Simulation summary

La:Hf0.5Zr0.5O2 in the antipolar Pbca phase, 6.25 cation% La, with compensating V_O on 1.56% of O sites, clamped to the polar phase's (111) plane at -2% biaxial strain, in its own lowest orientation, one quasi-random Hf15Zr15La2O63 cell by HSE06 on r²SCAN+rVV10 geometries (remark: not checked against measurements) → offset of the highest occupied level from that of the polar Pca2_1 film, aligned at the anions 0.01 eV, CBM relative to the polar Pca21 film's CBM, anion-aligned -0.06 eV
Mg:ZrO2 in the antipolar Pbca phase, 3.12 cation% Mg, with compensating V_O on 1.56% of O sites, clamped to the polar phase's (111) plane at +1% biaxial strain, in its own lowest orientation, one quasi-random Zr31MgO63 cell by HSE06 on r²SCAN+rVV10 geometries (remark: not checked against measurements) → offset of the highest occupied level from that of the polar Pca2_1 film, aligned at the anions -0.08 eV, CBM relative to the polar Pca21 film's CBM, anion-aligned -0.06 eV
Hf0.5Zr0.5O2 (Pca2₁) doped with Ge at 6.25% of the cation sublattice, clamped to the polar phase's (001) plane at +1% biaxial strain, in its own lowest orientation, one quasi-random Hf15Zr15Ge2O64 cell by HSE06 on r²SCAN+rVV10 geometries (remark: not checked against measurements) → offset of the highest occupied level from that of the polar Pca2_1 film, aligned at the anions -0.01 eV, CBM relative to the polar Pca21 film's CBM, anion-aligned -0.01 eV
tetragonal (P42/nmc) Hf0.5Zr0.5O2, clamped to the polar phase's (111) plane at +1% biaxial strain, in its own lowest orientation, one quasi-random Hf16Zr16O64 cell by HSE06 on r²SCAN+rVV10 geometries (remark: not checked against measurements) → offset of the highest occupied level from that of the polar Pca2_1 film, aligned at the anions -0.19 eV, CBM relative to the polar Pca21 film's CBM, anion-aligned 0.06 eV
Ce-doped antipolar orthorhombic Pbca Hf0.5Zr0.5O2 with 6.25% of the cation sites occupied by Ce, clamped to the polar phase's (111) plane at +2% biaxial strain, in its own lowest orientation, one quasi-random Hf15Zr15Ce2O64 cell by HSE06 on r²SCAN+rVV10 geometries (remark: not checked against measurements) → offset of the highest occupied level from that of the polar Pca2_1 film, aligned at the anions -0.06 eV, CBM relative to the polar Pca21 film's CBM, anion-aligned -0.06 eV
Ge-doped antipolar orthorhombic Pbca ZrO2 with 6.25% of the cation sites occupied by Ge, clamped to the polar phase's (001) plane at -1% biaxial strain, in its own lowest orientation, one quasi-random Zr30Ge2O64 cell by HSE06 on r²SCAN+rVV10 geometries (remark: not checked against measurements) → offset of the highest occupied level from that of the polar Pca2_1 film, aligned at the anions 0.09 eV, CBM relative to the polar Pca21 film's CBM, anion-aligned -0.34 eV
charge-compensated Mg-doped HfO2, space group Pbcn (No. 60), 3.12% cation-site doping, 1.56% of O sites vacant, clamped to the polar phase's (111) plane at +3% biaxial strain, in its own lowest orientation, one quasi-random Hf31MgO63 cell by HSE06 on r²SCAN+rVV10 geometries (remark: not checked against measurements) → offset of the highest occupied level from that of the polar Pca2_1 film, aligned at the anions -0.23 eV, CBM relative to the polar Pca21 film's CBM, anion-aligned 0.02 eV
charge-compensated Al-doped HfO2, space group Pbcn (No. 60), 6.25% cation-site doping, 1.56% of O sites vacant, clamped to the polar phase's (001) plane at -1% biaxial strain, in its own lowest orientation, one quasi-random Hf30Al2O63 cell by HSE06 on r²SCAN+rVV10 geometries (remark: not checked against measurements) → offset of the highest occupied level from that of the polar Pca2_1 film, aligned at the anions -0.30 eV, CBM relative to the polar Pca21 film's CBM, anion-aligned -0.18 eV
Ba:HfO2 in the antipolar Pbca phase, 3.12 cation% Ba, with compensating V_O on 1.56% of O sites, clamped to the polar phase's (001) plane at -1% biaxial strain, in its own lowest orientation, one quasi-random Hf31BaO63 cell by HSE06 on r²SCAN+rVV10 geometries (remark: not checked against measurements) → offset of the highest occupied level from that of the polar Pca2_1 film, aligned at the anions -0.11 eV, CBM relative to the polar Pca21 film's CBM, anion-aligned 0.08 eV
m-HfO2 (space group P21/c) with uncompensated oxygen vacancies at 3.12% of oxygen sites, clamped to the polar phase's (001) plane at 0% biaxial strain, in its own lowest orientation, Hf32O62 cell by HSE06 on r²SCAN+rVV10 geometries (remark: not checked against measurements) → offset of the highest occupied level from that of the polar Pca2_1 film, aligned at the anions 0.35 eV, CBM relative to the polar Pca21 film's CBM, anion-aligned 0.14 eV
Ce-doped antipolar orthorhombic Pbca ZrO2 with 6.25% of the cation sites occupied by Ce, clamped to the polar phase's (001) plane at -1% biaxial strain, in its own lowest orientation, one quasi-random Zr30Ce2O64 cell by HSE06 on r²SCAN+rVV10 geometries (remark: not checked against measurements) → offset of the highest occupied level from that of the polar Pca2_1 film, aligned at the anions -0.12 eV, CBM relative to the polar Pca21 film's CBM, anion-aligned 0.00 eV
Sc-doped tetragonal (P42/nmc) Hf0.5Zr0.5O2 with Sc on 6.25% of cation sites and compensating vacancies on 1.56% of O sites, clamped to the polar phase's (111) plane at 0% biaxial strain, in its own lowest orientation, one quasi-random Hf15Zr15Sc2O63 cell by HSE06 on r²SCAN+rVV10 geometries (remark: not checked against measurements) → offset of the highest occupied level from that of the polar Pca2_1 film, aligned at the anions -0.13 eV, CBM relative to the polar Pca21 film's CBM, anion-aligned 0.52 eV
Al-doped tetragonal (P42/nmc) Hf0.5Zr0.5O2 with Al on 6.25% of cation sites and compensating vacancies on 1.56% of O sites, clamped to the polar phase's (001) plane at -1% biaxial strain, in its own lowest orientation, one quasi-random Hf15Zr15Al2O63 cell by HSE06 on r²SCAN+rVV10 geometries (remark: not checked against measurements) → offset of the highest occupied level from that of the polar Pca2_1 film, aligned at the anions -0.15 eV, CBM relative to the polar Pca21 film's CBM, anion-aligned 0.34 eV
silicon-doped o-HfO2 (Pbcn), dopant content 6.25% of cation sites, clamped to the polar phase's (001) plane at -2% biaxial strain, in its own lowest orientation, one quasi-random Hf30Si2O64 cell by HSE06 on r²SCAN+rVV10 geometries (remark: not checked against measurements) → offset of the highest occupied level from that of the polar Pca2_1 film, aligned at the anions -0.32 eV, CBM relative to the polar Pca21 film's CBM, anion-aligned -0.06 eV
o-ZrO2 (Pca2₁, polar), clamped to the polar phase's (001) plane at -2% biaxial strain, in its own lowest orientation by HSE06 on r²SCAN+rVV10 geometries (remark: not checked against measurements) → offset of the highest occupied level from that of the polar Pca2_1 film, aligned at the anions -0.03 eV, CBM relative to the polar Pca21 film's CBM, anion-aligned -0.11 eV
polar orthorhombic (Pca21) ZrO2 with Si on 6.25% of the cation sites, clamped to the polar phase's (111) plane at -1% biaxial strain, in its own lowest orientation, one quasi-random Zr30Si2O64 cell by HSE06 on r²SCAN+rVV10 geometries (remark: not checked against measurements) → offset of the highest occupied level from that of the polar Pca2_1 film, aligned at the anions 0.00 eV, CBM relative to the polar Pca21 film's CBM, anion-aligned 0.01 eV
Sr-doped tetragonal (P42/nmc) HfO2 with Sr on 3.12% of cation sites and compensating vacancies on 1.56% of O sites, clamped to the polar phase's (001) plane at -3% biaxial strain, in its own lowest orientation, one quasi-random Hf31SrO63 cell by HSE06 on r²SCAN+rVV10 geometries (remark: not checked against measurements; the tetragonal cell is distorted, and is tetragonal only on average) → offset of the highest occupied level from that of the polar Pca2_1 film, aligned at the anions -0.01 eV, CBM relative to the polar Pca21 film's CBM, anion-aligned 0.42 eV
Al-substituted polar orthorhombic ZrO2 with Al on 6.25% of cation sites and 1.56% of the O sites vacant to compensate it, clamped to the polar phase's (001) plane at -1% biaxial strain, in its own lowest orientation, one quasi-random Zr30Al2O63 cell by HSE06 on r²SCAN+rVV10 geometries (remark: not checked against measurements) → offset of the highest occupied level from that of the polar Pca2_1 film, aligned at the anions 0.00 eV, CBM relative to the polar Pca21 film's CBM, anion-aligned 0.00 eV
Ce-doped antipolar orthorhombic Pbca HfO2 with 6.25% of the cation sites occupied by Ce, clamped to the polar phase's (001) plane at -3% biaxial strain, in its own lowest orientation, one quasi-random Hf30Ce2O64 cell by HSE06 on r²SCAN+rVV10 geometries (remark: not checked against measurements) → offset of the highest occupied level from that of the polar Pca2_1 film, aligned at the anions -0.21 eV, CBM relative to the polar Pca21 film's CBM, anion-aligned -0.14 eV
Ti-doped antipolar orthorhombic Pbca Hf0.5Zr0.5O2 with 6.25% of the cation sites occupied by Ti, clamped to the polar phase's (001) plane at +1% biaxial strain, in its own lowest orientation, one quasi-random Hf15Zr15Ti2O64 cell by HSE06 on r²SCAN+rVV10 geometries (remark: not checked against measurements) → offset of the highest occupied level from that of the polar Pca2_1 film, aligned at the anions -0.11 eV, CBM relative to the polar Pca21 film's CBM, anion-aligned -0.14 eV
HfO2 in the monoclinic P21/c phase, clamped to the polar phase's (111) plane at -3% biaxial strain, in its own lowest orientation by HSE06 on r²SCAN+rVV10 geometries (remark: not checked against measurements; the monoclinic phase is strongly distorted) → offset of the highest occupied level from that of the polar Pca2_1 film, aligned at the anions -0.11 eV, CBM relative to the polar Pca21 film's CBM, anion-aligned 0.00 eV
Sr-substituted polar orthorhombic ZrO2 with Sr on 3.12% of cation sites and 1.56% of the O sites vacant to compensate it, clamped to the polar phase's (111) plane at -2% biaxial strain, in its own lowest orientation, one quasi-random Zr31SrO63 cell by HSE06 on r²SCAN+rVV10 geometries (remark: not checked against measurements) → offset of the highest occupied level from that of the polar Pca2_1 film, aligned at the anions 0.00 eV, CBM relative to the polar Pca21 film's CBM, anion-aligned 0.00 eV
titanium-doped o-HfO2 (Pbcn), dopant content 6.25% of cation sites, clamped to the polar phase's (001) plane at -2% biaxial strain, in its own lowest orientation, one quasi-random Hf30Ti2O64 cell by HSE06 on r²SCAN+rVV10 geometries (remark: not checked against measurements) → offset of the highest occupied level from that of the polar Pca2_1 film, aligned at the anions -0.45 eV, CBM relative to the polar Pca21 film's CBM, anion-aligned 0.17 eV
Hf0.5Zr0.5O2:Si (6.25 cat%) in the monoclinic P21/c phase, clamped to the polar phase's (001) plane at -3% biaxial strain, in its own lowest orientation, one quasi-random Hf15Zr15Si2O64 cell by HSE06 on r²SCAN+rVV10 geometries (remark: not checked against measurements; the monoclinic phase is strongly distorted) → offset of the highest occupied level from that of the polar Pca2_1 film, aligned at the anions -0.17 eV, CBM relative to the polar Pca21 film's CBM, anion-aligned 0.01 eV